Computed values

Formula	Space group	System	Theory	Remark	Result	measured
trigonal GaIn5N6	P3m1	uniaxial strain ∥ [11-20]: -2%	HSE06	-	theoretical band gap 0.8 eV	-
rhombohedral alumina	R3m	-	PBE	-	enthalpy of formation -2.9 eV atom⁻¹	Al2O3 (phase not stated): formation enthalpy -1676 kJ/mol (298.15 K)
tetragonal ordered HgSe0.8Te0.2	I-4m2	uniaxial strain ∥ [001]: +1%	PBEsol	-	cell volume per atom 30 Å3/atom	-
trigonal Zn6SSe3Te2	P3m1	at p = 1.5 GPa	PBE	-	directional harmonic mean hole mass ⟨1/mh*⟩⁻¹ 0.227 m0	-
tetragonal MoReO6	P4/mmm	-1% equibiaxial strain in (001)	PBEsol	-	a-axis length 3.738 Å; lattice constant c 7.575 Å; calculated density 5.932 g cm⁻³; average nearest-neighbour interatomic distance 1.868 Å; shortest center-to-vertex distance in the Mo coordination polyhedron 1.869 Å; first-shell Mo bond distance (max.) 1.920 Å	-
rhombohedral ordered Mg0.5Zn0.5HfO3	R3	-	PW91	doubtful: it includes the strain energy of another functional's geometry	enthalpy of formation -3.0 eV atom⁻¹	-
Ti2SiGe	P-6m2	+2% biaxial strain in the (11-20) plane	PBEsol	-	a-axis length 3.502 Å; lattice constant c 6.595 Å; calculated density 4.781 g cm⁻³; average nearest-neighbour interatomic distance 2.574 Å; shortest center-to-vertex distance in the Ti coordination polyhedron 2.561 Å; first-shell Ti bond distance (max.) 2.620 Å	-
hexagonal Ni6BSi2	P-62m	-	rVV10	-	theoretical band gap 0.0 eV	-
monoclinic ordered In0.125Al0.875N	Pm	-	PBEsol+D3(BJ)	-	theoretical smallest valence-to-conduction band gap at the same k-point 2.483 eV	-
orthorhombic TaZrSi2	Pmm2	-	PBE	-	calculated density 8.027 g cm⁻³; average nearest-neighbour interatomic distance 2.672 Å; a-axis length 3.728 Å; b 3.819 Å; lattice constant c 4.771 Å; mean Ta-site bond distance (CN = 12) 2.918 Å	-
trigonal MoHfSe3Te	P3m1	-	rev-vdW-DF2	-	N(E) within ~0.2 eV of EF 0.378 states/eV per atom	-
tetragonal YScN2	P4/mmm	-	PBEsol	-	lowest Γ-point phonon frequency excluding acoustic modes (imaginary reported as negative) -147.9 cm^-1	-
orthorhombic ordered Cd0.75Zn0.25S0.5Se0.5	Cmm2	-	PBEsol	doubtful	average high-frequency dielectric constant 7.394; zero-frequency electronic refractive index (directional average) 2.719	-
Y2ScInN4	R-3m	+3% biaxial strain in the (10-10) plane	r²SCAN	-	theoretical band gap 1.1 eV	-
cubic NiAl2	Fm-3m	at the lattice parameters of Al2Cu	MACE-MPA-0 (machine-learned potential)	-	isotropic aggregate VP 6.013 km/s; S-wave velocity of the polycrystalline material 3.491 km/s; θD from the mean sound velocity 456.3 K	-
orthorhombic PbCs2Te3	Cmcm	-	RPBE	doubtful: it includes the strain energy of another functional's geometry	enthalpy of formation -0.7 eV atom⁻¹	-